First-principles data

- Si0.5Ge0.5(100)-(2×1), with one Cl on each dimer atom, etch step (*Si)GeCl3 + HCl(g) → *SiH + GeCl4(g) (HCl breaking the last Ge-Si back bond; once the site has reacted with 2 Cl2), at a site where one Ge atom starts bonded to Cl at 2.17, Cl at 2.17, Cl at 2.17, Si at 2.52 Å, 1.22 nm² cell: r2SCAN+rVV10 (remark: not checked against measurements; includes the strain of a crowded layer; one random arrangement of the alloy) initial-state adsorption energy E_ads (negative values indicate binding) -0.21 eV, overall reaction energy, separated reactants to separated products -1.87 eV, reaction energy from the separated reactants to the adsorbed products, before desorption -2.19 eV, desorption energy of the product molecule 0.32 eV
- Pt(111), with a quarter layer of O in fcc hollows (2×2), etch step HF(g) → F (on 1 Pt) + H (on 1 O) (HF splitting its H-F bond, starting over Pt and O), 1.07 nm² supercell: RPBE//r2SCAN+rVV10 (remark: not checked against measurements; its electronic state is in doubt) initial-state adsorption energy E_ads (negative values indicate binding) 0.05 eV, energy change from the separated reactants to the product 0.31 eV
- H-covered Ge(111), reaction Ge2H6(g) + H* → GeH3* + GeH4(g) (exchange with a surface group; the molecule's Ge atom gives one of its own H atoms to the leaving group, and takes the surface's) at a surface Ge atom, 1.25 nm² supercell: r2SCAN+rVV10 (remark: not checked against measurements) binding energy before reaction (negative if bound) -0.21 eV, reaction energy ΔE, separated reactants → separated products -0.29 eV, reaction energy from separated reactants to adsorbed products, before desorption -0.42 eV, desorption energy E_des (gaseous product) 0.13 eV
- α-cristobalite SiO2(101) with 4.9 single silanols per nm², reaction Hf-O-H* + GaMe3 → Hf-O-GaMe2* + CH4 (next cycle's ligand exchange; following O-H* + HfCl4 → O-HfCl3* + HCl and then O-HfCl3* + H2O → O-HfCl2(OH)* + HCl and then O-HfCl2(OH)* + H2O → O-HfCl(OH)2* + HCl and then O-HfCl(OH)2* + H2O → O-Hf(OH)3* + HCl; the grafted Hf is bonded to one O and one OH of the surface), 1.63 nm² cell: ωB97M-V//r2SCAN+rVV10 (remark: not checked against measurements) binding energy before reaction (negative if bound) -0.87 eV, reaction energy ΔE, separated reactants → separated products -1.37 eV, reaction energy for the lowest-energy site found, between separated reactants and separated products -1.50 eV, reaction energy from separated reactants to adsorbed products, before desorption -1.50 eV, desorption energy E_des (gaseous product) 0.12 eV